r²SCAN gives the RhY₃(021) surface (space group Pnma) a surface energy per unit area of 1.09 J m-2.

r²SCAN predicts that the (100) surface of ThRu2 (space group Fd-3m) (remark: perhaps lowered by a distortion) has a surface energy per unit area of 1.68 J m-2.